We ran r2SCAN meta-GGA on the neutral point defect N_i in Ti4SnTe8 (space group R-3m) (calculated in a cell of 26 atoms) (remark: doubtful: the moment doesn't fit the electron count, so bands are partly filled on this k-mesh) and found that its total magnetization of the cell is 0.766 Bohr magnetons and its maximum atom-resolved spin moment is 0.567 Bohr magnetons. We ran HSE06 hybrid DFT on the point defect Co_C (site 1 of 2) in graphite (C) (space group P63/mmc) (Co doping level: 3.57%) (remark: doubtful) and found that its total magnetization of the cell is 0.500 Bohr magnetons and its maximum atom-resolved spin moment is 0.077 Bohr magnetons. We ran DFT (PBEsol) on the point defect In_Cd in cubic CdSe (space group F-43m) (1/16 substitution) (remark: doubtful) and found that its total magnetization of the cell is 0.499 Bohr magnetons and its maximum atom-resolved spin moment is 0.087 Bohr magnetons. When the point defect N_O in CaLa2O4 (space group Fd-3m) (1/32 substitution) is calculated with DFT (PBEsol), the total magnetization of the cell is 1 Bohr magnetons and the maximum atom-resolved spin moment is 0.701 Bohr magnetons. When the neutral point defect Va_Ga in Fe3GaSn2 (space group P6/mmm) (calculated in a cell of 36 atoms) is calculated with DFT (PBEsol) (remark: doubtful: the moment doesn't fit the electron count, so bands are partly filled on this k-mesh), the total magnetization of the cell is 2.839 Bohr magnetons and the maximum atom-resolved spin moment is 2.208 Bohr magnetons. When the neutral point defect Va_Sb in ordered GaAs0.6Sb0.4 (space group Cm) (calculated in a cell of 30 atoms) is calculated with r2SCAN meta-GGA (remark: doubtful: the moment doesn't fit the electron count, so bands are partly filled on this k-mesh), the total magnetization of the cell is 0.889 Bohr magnetons and the maximum atom-resolved spin moment is 0.180 Bohr magnetons. When the point defect Bi_Ge in thortveitite-type Sc2Ge2O7 (1/6 substitution) is calculated with DFT (PBEsol), the total magnetization of the cell is 1 Bohr magnetons and the maximum atom-resolved spin moment is 0.215 Bohr magnetons. When the point defect S_Sb (site 6 of 7) in ordered In0.25Al0.75As0.125Sb0.875 (space group P3m1) (1/28 substitution) is calculated with optPBE-vdW (remark: doubtful: the moment doesn't fit the electron count, so bands are partly filled on this k-mesh), the total magnetization of the cell is 0.556 Bohr magnetons and the maximum atom-resolved spin moment is 0.037 Bohr magnetons.